First-principles data

PBEsol+SOC predicts that Co2MnVTa2 (space group C2/m) has a net magnetic moment μ of 0.2 μ_B/atom. r2SCAN gives YSc2AlN4 (space group R-3m) (at 9 GPa) (remark: without LO-TO splitting) a maximum zone-center phonon frequency (no LO-TO splitting) of 715 1/cm.